Calculated properties

We ran r²SCAN+rVV10 on Ti2Co2SiGe (Pm) (Pm order with 42% unlike pairs) (remark: doubtful: it includes the strain energy of another functional's geometry) and found that its energy measured from that of the Pmc21 ordering with an unlike-pair fraction of 25% is 0.034 meV/atom.